Calculated properties

- Mg₂HfSiP₄ (I-4, #82), pressure: 10 GPa: DFT (PBEsol) mass density 5.109 g/cm3, mean distance to the closest neighbouring atom 2.409 Å, mean bond length between the Hf site and its 4 nearest neighbours 2.732 Å
- HfSeTe (P3m1, #156): PBE+D3(BJ) mass density 8.025 g/cm3, mean distance to the closest neighbouring atom 2.736 Å, unit cell dimension a 3.797 Å, c-axis length 6.381 Å, mean bond length between the Hf site and its 6 nearest neighbours 2.772 Å
- CuAgB₂C₂ (P-3m1, #164): DFT (PBEsol) mass density 6.224 g/cm3, mean distance to the closest neighbouring atom 1.906 Å, unit cell dimension a 2.732 Å, c-axis length 8.961 Å, mean bond length between the Cu site and its 12 nearest neighbours 2.406 Å
- Sn₇C (Cm, #8): r2SCAN meta-GGA mass density 5.896 g/cm3, mean distance to the closest neighbouring atom 2.532 Å, unit cell dimension a 16.10 Å, unit cell dimension b 4.391 Å, c-axis length 7.482 Å, β angle of the conventional unit cell 116.2 degrees
- In₂AlSb₃ (P3m1, #156): DFT (PBE) mass density 5.013 g/cm3, mean distance to the closest neighbouring atom 2.787 Å, unit cell dimension a 4.594 Å, c-axis length 22.54 Å, mean bond length between the In site and its 4 nearest neighbours 2.846 Å
- SnRuSe₄ (Cmmm, #65): DFT (PBE) mass density 6.010 g/cm3, mean distance to the closest neighbouring atom 2.536 Å, unit cell dimension a 8.566 Å, unit cell dimension b 8.590 Å, c-axis length 4.022 Å, mean bond length between the Sn site and its 6 nearest neighbours 2.722 Å
- Zr3TiN4 (Imma): r2SCAN meta-GGA mass density 6.799 g/cm3, mean distance to the closest neighbouring atom 2.214 Å, unit cell dimension a 4.520 Å, unit cell dimension b 4.522 Å, c-axis length 18.05 Å
- In₂Al₂As₃P (P1, #1): r2SCAN meta-GGA mass density 4.509 g/cm3, mean distance to the closest neighbouring atom 2.473 Å, unit cell dimension a 7.148 Å, unit cell dimension b 7.149 Å, c-axis length 8.249 Å
- YScInN₃ (P-3m1, #164), 0% unlike-species pairs, P-3m1 ordering: DFT (PBE) mass density 6.142 g/cm3, mean distance to the closest neighbouring atom 2.341 Å, unit cell dimension a 3.343 Å, c-axis length 16.24 Å
- WSeTe (P63mc): r2SCAN+rVV10 mass density 9.355 g/cm3, mean distance to the closest neighbouring atom 2.605 Å, unit cell dimension a 3.422 Å, c-axis length 13.67 Å, mean bond length between the W site and its 6 nearest neighbours 2.633 Å
- Sn₃Al (P4/mmm, #123): DFT (PBE) (remark: doubtful: the cell's symmetry or starting geometry may have kept it from a lower structure) mass density 6.304 g/cm3, mean distance to the closest neighbouring atom 3.147 Å, unit cell dimension a 3.514 Å, c-axis length 8.171 Å, mean bond length between the Sn site and its 12 nearest neighbours 3.353 Å
- FeCoPtMn (Pmmm, #47): DFT (PBEsol) (remark: not the ground state) mass density 12.85 g/cm3, mean distance to the closest neighbouring atom 2.544 Å, unit cell dimension a 3.584 Å, unit cell dimension b 3.612 Å, c-axis length 3.640 Å, mean bond length between the Mn site and its 12 nearest neighbours 2.554 Å
- Li4FeCo3O8 (R-3m): DFT (PBE) mass density 4.889 g/cm3, mean distance to the closest neighbouring atom 1.980 Å, unit cell dimension a 5.711 Å, c-axis length 14.01 Å, mean bond length between the Fe site and its 6 nearest neighbours 1.942 Å
- SrFeSiO₂ (P4/mmm, #123): DFT (PBEsol) mass density 4.711 g/cm3, mean distance to the closest neighbouring atom 2.231 Å, unit cell dimension a 4.076 Å, c-axis length 4.318 Å, mean bond length between the Si site and its 2 nearest neighbours 2.159 Å
- ordered ReS₁.₅Se₀.₅ (P-3m1, #164): PBE+D3(BJ) mass density 8.746 g/cm3, mean distance to the closest neighbouring atom 2.417 Å, unit cell dimension a 3.126 Å, c-axis length 24.57 Å, mean bond length between the Re site and its 6 nearest neighbours 2.438 Å
- PbSiGe₂ (R3m, #160): DFT (PBEsol) mass density 6.067 g/cm3, mean distance to the closest neighbouring atom 2.484 Å, unit cell dimension a 4.168 Å, c-axis length 20.77 Å, mean bond length between the Pb site and its 4 nearest neighbours 2.665 Å